Compound & Space group & Case & Theory & Result \\
\hline
Pt$_{2}$TiS$_{2}$Se$_{4}$ & P3m1 & at p = 1 GPa & rVV10 & density of states within about 0.2 eV of the Fermi level 0.326 states/eV per atom \\
D0a Ni$_{3}$Ta & - & +2% uniaxial deformation along [100] & PBEsol & density of states within about 0.2 eV of the Fermi level 0.614 states/eV per atom; energy relative to the unstrained cell 4.478 meV/atom; uniaxial stress, positive in tension 6.083 GPa \\
RuMn$_{4}$Ge & Cmmm & - & HSE06 & density of states within about 0.2 eV of the Fermi level 0.445 states/eV per atom; spin polarisation near the Fermi level -31.00 %; largest spin moment on one atom 4.284 μB \\
SrS$_{4}$ & C2/c & - & r2SCAN & density of states within about 0.2 eV of the Fermi level 0.475 states/eV per atom \\
AgIn4 & I41/a & - & r2SCAN & density of states within about 0.2 eV of the Fermi level 0.424 states/eV per atom \\
Co$_{4}$Ir$_{3}$ & Immm & - & BEEF-vdW & density of states within about 0.2 eV of the Fermi level 1.417 states/eV per atom; spin polarisation near the Fermi level -11.45 %; largest spin moment on one atom 1.487 μB \\
Mn$_{4}$PAs$_{3}$ & Pm & +3.6% strain along [001], no Poisson relaxation & PBEsol & density of states within about 0.2 eV of the Fermi level 0.567 states/eV per atom; spin polarisation near the Fermi level -49.16 %; largest spin moment on one atom 1.682 μB; energy relative to the unstrained cell 14.35 meV/atom; uniaxial stress, positive in tension 9.427 GPa \\
Cu$_{5}$Ge & R32 & -0.75% uniaxial deformation along [11$\bar{2}$0] & HSE06 & density of states within about 0.2 eV of the Fermi level 0.223 states/eV per atom; energy relative to the unstrained cell 0.092 meV/atom; uniaxial stress, positive in tension -0.333 GPa \\